r2SCAN+U gives FeMnF5 (space group P2_1/c) a cell volume per atom of 13.1 Å^3/atom. r²SCAN predicts that Rh2BaSi2 (space group P2_1/c) has a cell volume per atom of 20.4 Å^3/atom. r²SCAN predicts that Mn3WC (space group Pm-3m) has a cell volume per atom of 11.0 Å^3/atom. r2SCAN+rVV10 gives CuNbCO5 (space group C2/m) a cell volume per atom of 12.9 Å^3/atom.